Computed values

When N1 Ti3 Zr3 (space group P1) is calculated with PET-OMat-S (machine-learned potential), the cell volume per atom is 18.0 Å³ per atom.

When the neutral Nb vacancy (VNb) (site 2 of 2) in Nb3 Ta10 (space group P-1) (26-atom cell, Ta-rich) is calculated with HSE06 hybrid DFT (remark: doubtful: it includes the strain energy of another functional's geometry), the formation enthalpy is 3.12 eV.

We ran DFT (PBEsol) on a (100)-oriented Cu2 Se3 Si1 surface (space group Cmc21) (11.5 Å film) and found that its conduction band minimum below the vacuum level is 3.81 eV.

We ran r2SCAN meta-GGA on Zn substituting for Mn in Mn2VPO7 (space group Cm) (1 in 8) and found that its energy of substitution is 1.10 eV.

We ran r2SCAN meta-GGA on a (110)-oriented Al3 Fe4 Mn1 surface (space group P4/mmm) (7.9 Å film) and found that its electronic density of states near the Fermi level (within about 0.2 eV) is 0.533 states/eV per atom, its spin polarization P close to the Fermi level is -35.60 % and its largest single-site spin moment (m_max) is 3.960 μ_B.

When the neutral Y vacancy (VY) (site 1 of 2) in Ag1 Na1 Se4 Y2 (space group P2/m) (32-atom cell) is calculated with HLE17 (remark: doubtful: the moment doesn't fit the electron count, so bands are partly filled on this k-mesh), the total spin moment ms of the cell is 2.454 μ_B and the largest single-site spin moment (m_max) is 0.215 μ_B.

We ran r2SCAN meta-GGA on a neutral H interstitial defect (H_i) in F6 Ra1 Sr2 (space group I4/mmm) (36-atom cell, from the pure elements) and found that its formation enthalpy is 2.26 eV.

We ran HSE06 hybrid DFT on Pb substituting for In (next to 3 As and 1 Sb) in In4Ga4As5Sb3 (space group Amm2) (25% Pb) and found that its computed energy separation between the highest filled and lowest empty states is 0.000 eV.

When the (100) surface of CaMgGe (space group P4/nmm) (13.1 Å film) is calculated with r2SCAN meta-GGA, the γ_surf is 0.95 J/m2.

We ran DFT (PBEsol) on As1 Nb2 Ta1 (space group I-4) and found that its electronic density of states near the Fermi level (within about 0.4 eV) is 0.680 states/eV per atom, its Hill shear modulus is 77.96 GPa, its Young's modulus (Voigt–Reuss–Hill average) is 207.7 GPa, its C11 is 283.9 GPa, its C12 is 177.4 GPa and its C13 is 151.3 GPa.

When a (010)-oriented Pb4 S1 Se1 Te2 surface (space group Cm) (8.8 Å film) is calculated with sX-LDA, the ionisation energy is 5.02 eV.

We ran r2SCAN meta-GGA on neutral As on the Ir site (AsIr) (site 1 of 3) in As3 Co1 Ir4 La2 (space group P-4m2) (30-atom cell, from the pure elements) (remark: doubtful) and found that its formation enthalpy is 1.61 eV.

When a (110)-oriented Ni2 Pd1 Zn3 surface (space group P4/mmm) (3.9 Å film) is calculated with r2SCAN meta-GGA, the γ_surf is 1.64 J/m2.

We ran MS-B86bl on a neutral Ru vacancy in Mo3Ru2Ni (space group P-6m2) (54-atom cell, from the pure elements) (remark: doubtful: it includes the strain energy of another functional's geometry) and found that its formation enthalpy is 3.02 eV.

When Bi incorporated on the Te sublattice (BiTe) in Mo1 S3 Te1 W1 (space group R3m) (1 in 4) is calculated with r2SCAN+D3(BJ), the a-axis lattice constant is 3.244 angstrom, the c-axis lattice parameter is 38.51 angstrom, the doped-site bond distance d_avg, averaged over the 3 nearest neighbours is 2.886 angstrom and the change in average atomic volume is -0.135 %.

We ran PBEsol+D3(BJ) on a (100)-oriented Cu1 In1 Mg2 S4 surface (space group I-42m) (11.2 Å film) (remark: doubtful: it includes the strain energy of another functional's geometry) and found that its γ_surf is 1.46 J/m2.